Calculated properties

Compound; System; Method; Remark; E_B(O 1s) − E_B(O 1s, O bonded to Mo in MoO2Cl2 gas) [eV]
a-HfO2 (6.7 OH/nm²); "O atom (bonded to Mo; accepting an H bond from O) of intact adsorbed MoO2Cl2, surface concentration Γ = 0.84 nm⁻²"; HSE06 ΔSCF on r2SCAN+rVV10 geometries; "not checked against measurements; one small patch, and a learned potential made the glass; less sure, as electrons probably drifted into a level that the hole pulls down"; -2.64